the chromium tin oxide CrSnO$_{2}$ [No. 166] was studied in r²SCAN+U, where its saturation magnetic polarisation J$_{s}$ equals 0.66 T and its spin polarization P at the Fermi energy equals 2 %. Sc3Te [P4/mmm] was studied in r2SCAN, where its saturation magnetic polarisation J$_{s}$ equals 0.004 T and its spin polarization P at the Fermi energy equals -19 %.